DFT results

* C15H12Br2N2O3 (Cc): r²SCAN+rVV10 mean Bader basin volume V_Bader of C 9.7 Å^3, mean Bader basin volume V_Bader of H 5.8 Å^3, mean Bader basin volume V_Bader of O 15.2 Å^3, mean Bader basin volume V_Bader of N 12.9 Å^3, mean Bader basin volume V_Bader of Br 35.3 Å^3
* EuZn2Sn2 (P2_1/m): r²SCAN mean Bader basin volume V_Bader of Eu 22.4 Å^3, mean Bader basin volume V_Bader of Zn 18.6 Å^3, mean Bader basin volume V_Bader of Sn 29.1 Å^3
* RbTlFeCl5 (C2/c): r²SCAN+U+rVV10 mean Bader basin volume V_Bader of Rb 28.7 Å^3, mean Bader basin volume V_Bader of Tl 34.7 Å^3, mean Bader basin volume V_Bader of Fe 11.1 Å^3, mean Bader basin volume V_Bader of Cl 33.8 Å^3
* CsEuMgSe3 (Cmcm): r²SCAN+rVV10 mean Bader basin volume V_Bader of Cs 39.3 Å^3, mean Bader basin volume V_Bader of Eu 18.9 Å^3, mean Bader basin volume V_Bader of Mg 6.5 Å^3, mean Bader basin volume V_Bader of Se 42.9 Å^3
* Ag2FeScO4 (P-3m1): r²SCAN+U mean Bader basin volume V_Bader of Ag 19.3 Å^3, mean Bader basin volume V_Bader of Fe 8.0 Å^3, mean Bader basin volume V_Bader of Sc 8.1 Å^3, mean Bader basin volume V_Bader of O 12.6 Å^3
* RbSrBr3 (R-3): r²SCAN+rVV10 mean Bader basin volume V_Bader of Rb 29.3 Å^3, mean Bader basin volume V_Bader of Sr 19.8 Å^3, mean Bader basin volume V_Bader of Br 46.8 Å^3
* Sr3Pd2Au2Sn4 (Immm): r²SCAN mean Bader basin volume V_Bader of Sr 20.6 Å^3, mean Bader basin volume V_Bader of Pd 23.5 Å^3, mean Bader basin volume V_Bader of Au 34.3 Å^3, mean Bader basin volume V_Bader of Sn 28.9 Å^3
* C6H22N4OS3Sn (P-1): r²SCAN+rVV10 mean Bader basin volume V_Bader of N 12.8 Å^3, mean Bader basin volume V_Bader of H 4.9 Å^3, mean Bader basin volume V_Bader of Sn 18.0 Å^3, mean Bader basin volume V_Bader of C 7.6 Å^3, mean Bader basin volume V_Bader of O 22.1 Å^3, mean Bader basin volume V_Bader of S 34.5 Å^3